Calculated properties

When CsAg2F3 (Immm) is calculated with PBEsol (remark: without LO-TO splitting), the ω_max(Γ) is 304 1/cm. We ran PBEsol on Ag3Ga (Pm-3m) (remark: without LO-TO splitting) and found that its ω_max(Γ) is 171 1/cm.